With HSE06-D3(BJ)//r²SCAN+rVV10, we obtain for the etch step *SnF2 + HCl(g) → *SnF2-Cl + H (on 1 O) (HCl splitting its H-Cl bond) on rutile SnO2(110) fluorinated to 4.7 terminal F and 4.7 bridging F per nm² (Sn site with starting neighbours O 2.02, O 2.02, O 2.03, O 2.03, F 2.08, F 2.08 Å, cell area 1.29 nm²) (remark: not checked against measurements; sensitive to the slab's thickness) a transition-state energy minus the sum of the isolated reactant energies of 1.06 eV and a reverse activation barrier of 0.10 eV. With r²SCAN+rVV10, we obtain for the reaction Si-O + HBr → Si-Br + H-O of one molecule with one Si-O bond in organosilica glass (SiCOH) with Si:CH3 = 3:1 (model composition Si30C10O55H30) (attack on Si bonded to 4 O, cleaving one typical 1.61 Å bond to O that bridges 2 Si at 138°) (remark: barely checked against measurements; the glass is a bond-switching model; probably about 0.2 eV too low, to judge by coupled cluster on molecules) a transition-state energy relative to the gas-phase molecule and pristine glass of 1.64 eV and an Ea (from the molecule's lowest state next to the bond) of 2.09 eV. With r²SCAN on r²SCAN+rVV10 geometries, we obtain for the reaction Si-O + H2 → Si-H + H-O of one molecule with one Si-O bond in Hf2Si2O5N2 (amorphous) (local geometry of one bond chosen for a low-lying saddle point: length 1.64 Å, target Si attached to 3 O and 1 N, departing O attached to 1 Si and 2 Hf at 90° and 138° relative to the bond) (remark: barely checked against measurements; a learned potential made the glass; other bonds change too; probably about 0.2 eV too low, to judge by coupled cluster on molecules; the search is unsure in glasses with a metal; the attacked bond doesn't fully break) a transition-state energy relative to the gas-phase molecule and pristine glass of 1.56 eV and an Ea (from the molecule's lowest state next to the bond) of 1.44 eV. Calculations on the reaction Si-O + CH3OH → Si-OCH3 + H-O of one molecule with one Si-O bond in HfSiO4 (amorphous) (attack on Si bonded to 4 O, cleaving one typical 1.62 Å bond to O that bridges 2 Si at 133°) with PBE0-D3(BJ) on r²SCAN+rVV10 geometries (remark: barely checked against measurements; a learned potential made the glass; probably about 0.2 eV too low, to judge by coupled cluster on molecules; the search is unsure in glasses with a metal) yield a transition-state energy relative to the gas-phase molecule and pristine glass of 1.89 eV and an Ea (from the molecule's lowest state next to the bond) of 0.92 eV. With r²SCAN on r²SCAN+rVV10 geometries, we obtain for the reaction Ge-Se + H2O → Ge-OH + H-Se of one molecule with one Ge-Se bond in GeSe2 (amorphous) (attack on Ge bonded to 4 Se, cleaving one typical 2.39 Å bond to Se that bridges 2 Ge at 78°) (remark: barely checked against measurements; a learned potential made the glass; probably about 0.2 eV too low, to judge by coupled cluster on molecules; the highest of 2 saddles) a transition-state energy relative to the gas-phase molecule and pristine glass of 1.28 eV and an Ea (from the molecule's lowest state next to the bond) of 1.52 eV. With PBE0-D3(BJ) on r²SCAN+rVV10 geometries, we obtain for the reaction Hf-O + NH3 → Hf-NH2 + H-O of one molecule with one Hf-O bond in La2Hf2O7 (amorphous) (one typical bond, r(Hf–O) = 2.02 Å, CN(attacked Hf) = 6 O, CN(leaving O) = 2 Hf + 1 La, θ at O = 104°, 138° relative to the bond) (remark: barely checked against measurements; a learned potential made the glass; other bonds change too; probably about 0.2 eV too low, to judge by coupled cluster on molecules; the search is unsure in glasses with a metal; the attacked bond doesn't fully break) a transition-state energy relative to the gas-phase molecule and pristine glass of 2.15 eV. With rev-vdW-DF2 on r²SCAN+rVV10 geometries, we obtain for the reaction P=O + HCl → P(Cl)-OH of one molecule with one P=O bond in phosphorus-doped oxide (PSG) with 1 P per 8 Si (Si32P4O74 cell) (one site chosen for a low-lying TS, bond length 1.45 Å, attacked P neighbors: 4 O, double-bond O neighbors: 1 P) (remark: barely checked against measurements; the glass is a bond-switching model; probably about 0.2 eV too low, to judge by coupled cluster on molecules; the highest of 2 saddles) a transition-state energy relative to the gas-phase molecule and pristine glass of 0.69 eV and an Ea (from the molecule's lowest state next to the bond) of 0.94 eV. With PBE0-D3(BJ) on r²SCAN+rVV10 geometries, we obtain for the reaction Al-O + NH3 → Al-NH2 + H-O of one molecule with one Al-O bond in Al2SiO5 (amorphous) (for cleavage of one 1.72 Å bond chosen for its low transition- and final-state energies, with attack on Al bound to 4 O and the leaving O bridging 2 Al at 169°) (remark: barely checked against measurements; a learned potential made the glass; other bonds change too; probably about 0.2 eV too low, to judge by coupled cluster on molecules; the search is unsure in glasses with a metal; the attacked bond doesn't fully break) a transition-state energy relative to the gas-phase molecule and pristine glass of -0.44 eV. With rev-vdW-DF2//r²SCAN+rVV10, we obtain for the reaction PH3(g) → PH2* + H* (dissociative adsorption; PH2 goes to the In atom and H to the As atom) at two bonded surface atoms (bare In and bare As) on clean (110) face of GaAs (1.35 nm² supercell) (remark: r2SCAN+rVV10 missed its lab check on barriers) a ΔE‡ measured from the infinitely separated reactants of 0.83 eV and a barrier for the reverse reaction of 1.17 eV. With rev-vdW-DF2 on r²SCAN+rVV10 geometries, we obtain for the reaction Ta-O + CH3OH → Ta-OCH3 + H-O of one molecule with one Ta-O bond in Ta2O5 (amorphous) (lowest-lying among such bonds considered) (remark: barely checked against measurements; a learned potential made the glass; probably about 0.2 eV too low, to judge by coupled cluster on molecules; the search is unsure in glasses with a metal; the attacked bond doesn't fully break) a transition-state energy relative to the gas-phase molecule and pristine glass of 0.39 eV. With r²SCAN+rVV10, we obtain for the etch step (*N)SiF3 + HCl(g) → *NH + SiClF3(g) (HCl breaking the last Si-N back bond; once the site has reacted with 2 HF) on amorphous Si3N4 with 4.3 NH2 and 4.3 NH per nm² (at the Si that starts bonded to F at 1.57, F at 1.58, F at 1.59 and N at 1.68 Å, whose 1.68 Å bond breaks, 1.16 nm² cell) (remark: this method missed its lab check on barriers; a higher saddle may lie on the way; its edge-sharing tetrahedra may be unusually reactive; one patch of a glass that a learned potential made; one site of one small amorphous model; the reference surface relaxed to a lower form; the surface is metastable, as it has a lower form) a transition-state energy minus the sum of the isolated reactant energies of 2.13 eV and a reverse barrier from the adsorbed products of 2.19 eV. With HSE06-D3(BJ)//r²SCAN+rVV10, we obtain for the etch step Cl(g) → Cl (on the site's own Si), with the surface's Si-Si and Si-Si (the named bond) parted, and Si-Cl formed (the first reaction of Cl• near the Si-Si back bond of (*Si)2SiCl2; once the site has reacted with 1 Cl2) on Si(111), with one Cl on each top Si atom (1.15 nm² cell) (remark: this method missed its lab check on barriers; an adsorbed atom starts beneath the surface; another bond may react more easily; includes the strain of a crowded layer; semilocal DFT tends to lower or remove radicals' barriers; without the halogen atom's spin-orbit coupling) a relative energy of the transition state, with the separated reactants as zero of 0.15 eV. With r²SCAN+rVV10, we obtain for the reaction Zr-O + H2 → Zr-H + H-O of one molecule with one Zr-O bond in Zr2Al2O7 (amorphous) (single representative site, r(Zr–O) = 2.16 Å, 6 O on the attacked Zr, 1 Al + 2 Zr on the leaving O, angles to the bond 117°/125°) (remark: barely checked against measurements; a learned potential made the glass; other bonds change too; probably about 0.2 eV too low, to judge by coupled cluster on molecules; the search is unsure in glasses with a metal; the attacked bond doesn't fully break) a transition-state energy relative to the gas-phase molecule and pristine glass of 2.44 eV and an Ea (from the molecule's lowest state next to the bond) of 1.59 eV. With rev-vdW-DF2 on r²SCAN+rVV10 geometries, we obtain for the reaction Al-N + H2 → Al-H + H-N of one molecule with one Al-N bond in Al3O3N (amorphous) (arithmetic mean across 3 typical bonds) (remark: barely checked against measurements; a learned potential made the glass; probably about 0.2 eV too low, to judge by coupled cluster on molecules; the search is unsure in glasses with a metal; at some sites the attacked bond doesn't fully break) a transition-state energy relative to the gas-phase molecule and pristine glass of 2.70 eV. With rev-vdW-DF2 on r²SCAN+rVV10 geometries, we obtain for the reaction C=C + HBr → C(Br)-CH of one molecule with one C=C bond in a-C:H network whose H atomic fraction is 36% (represented by C96H54) (at one 1.34 Å bond picked as typical, with the attacked C bonded to 1 H and 2 C, and the double bond's other C to 3 C at angles of 113° and 127° to the bond) (remark: barely checked against measurements; the glass is a bond-switching model; probably about 0.2 eV too low, to judge by coupled cluster on molecules; the highest of 2 saddles) a transition-state energy relative to the gas-phase molecule and pristine glass of 1.62 eV. Calculations on the reaction Si-N + CH3OH → Si-OCH3 + H-N of one molecule with one Si-N bond in amorphous Si40O40N18C10H14 cell representing SiOCN with 11 at.% H (one site chosen for a low-lying product: 1.75 Å bond, attacked Si with 2 O and 2 N neighbors, leaving N with 3 Si neighbors, angles to the bond 125° and 126°) with PBE0-D3(BJ) on r²SCAN+rVV10 geometries (remark: barely checked against measurements; the glass is a bond-switching model; probably about 0.2 eV too low, to judge by coupled cluster on molecules) yield a transition-state energy relative to the gas-phase molecule and pristine glass of 0.86 eV and an Ea (from the molecule's lowest state next to the bond) of 1.63 eV. Calculations on the reaction In-O-H* + AlMe3 → In-O-AlMe2* + CH4 (next cycle's ligand exchange; following O-H* + InMe3 → O-InMe2* + CH4 and then O-InMe2* + H2O → O-InMe(OH)* + CH4 and then O-InMe(OH)* + H2O → O-In(OH)2* + CH4; the grafted In is bonded to one O and one OH of the surface) on OH-terminated α-cristobalite SiO2(101) with 4.9 OH nm⁻² as single silanols (cell area 1.63 nm²) with r²SCAN+rVV10 (remark: this method missed its lab check on barriers; the barrier counts from a state in which a bond has already changed; the starting surface has a lower form) yield an energy of the activated complex with the isolated reactants taken as zero of -1.28 eV and an activation energy of the back reaction from an intermediate of 1.44 eV. Calculations on the reaction Si-O + HBr → Si-Br + H-O of one molecule with one Si-O bond in MgSiO3 (amorphous) (lowest-lying among such bonds considered) with r²SCAN+rVV10 (remark: barely checked against measurements; a learned potential made the glass; probably about 0.2 eV too low, to judge by coupled cluster on molecules; the search is unsure in glasses with a metal; the molecule may have easier ways to react; a higher saddle may lie on the way) yield a transition-state energy relative to the gas-phase molecule and pristine glass of 1.06 eV. With rev-vdW-DF2 on r²SCAN+rVV10 geometries, we obtain for the reaction Si-O + NH3 → Si-NH2 + H-O of one molecule with one Si-O bond in TiSi2O6 (amorphous) (lowest-lying among such bonds considered) (remark: barely checked against measurements; a learned potential made the glass; probably about 0.2 eV too low, to judge by coupled cluster on molecules; the search is unsure in glasses with a metal) a transition-state energy relative to the gas-phase molecule and pristine glass of -0.13 eV. With rev-vdW-DF2 on r²SCAN+rVV10 geometries, we obtain for the reaction W-O + H2S → W-SH + H-O of one molecule with one W-O bond in amorphous WO3 (at one 1.81 Å bond picked as typical, with the attacked W bonded to 4 O, and the leaving O to 2 W at an angle of 124° to the bond) (remark: barely checked against measurements; a learned potential made the glass; its cells are open ones, with large voids; probably about 0.2 eV too low, to judge by coupled cluster on molecules; the search is unsure in glasses with a metal; the attacked bond doesn't fully break) a transition-state energy relative to the gas-phase molecule and pristine glass of 0.74 eV and an Ea (from the molecule's lowest state next to the bond) of 1.16 eV. With r²SCAN+rVV10, we obtain for the reaction Te-O + NH3 → Te-NH2 + H-O of one molecule with one Te-O bond in TeO2 (amorphous) (lowest-lying among such bonds considered) (remark: barely checked against measurements; a learned potential made the glass; probably about 0.2 eV too low, to judge by coupled cluster on molecules) a transition-state energy relative to the gas-phase molecule and pristine glass of 0.61 eV. Calculations on the etch step (*Ge)GeCl3 + Cl(g) → *Ge• + GeCl4(g) (Cl• breaking the last Ge-Ge back bond; once the site has reacted with 2 HCl) on Ge(111) terminated with one H per outermost Ge atom (1.25 nm² supercell) with HSE06-D3(BJ)//r²SCAN+rVV10 (remark: this method missed its lab check on barriers; a barrierless path may exist; its electronic state is in doubt; semilocal DFT tends to lower or remove radicals' barriers; without the halogen atom's spin-orbit coupling) yield a relative energy of the transition state, with the separated reactants as zero of 0.17 eV. Calculations on the reaction Si-O + H2S → Si-SH + H-O of one molecule with one Si-O bond in amorphous SiO2 (OH/Si = 1/6, modeled as Si36O75H6) (attack on Si bonded to 4 O, cleaving one typical 1.61 Å bond to O that bridges 2 Si at 150°) with r²SCAN on r²SCAN+rVV10 geometries (remark: barely checked against measurements; the glass is a bond-switching model; probably about 0.2 eV too low, to judge by coupled cluster on molecules) yield a transition-state energy relative to the gas-phase molecule and pristine glass of 2.51 eV and an Ea (from the molecule's lowest state next to the bond) of 2.68 eV. Calculations on the reaction Ge-Ge + H2 → Ge-H + H-Ge of one molecule with one Ge-Ge bond in GeSe (amorphous) (arithmetic mean across 3 typical bonds) with r²SCAN on r²SCAN+rVV10 geometries (remark: barely checked against measurements; a learned potential made the glass; probably about 0.2 eV too low, to judge by coupled cluster on molecules; many such bonds gave no path; a higher saddle may lie on the way; at some sites it includes a lasting rearrangement of the glass) yield a transition-state energy relative to the gas-phase molecule and pristine glass of 1.47 eV.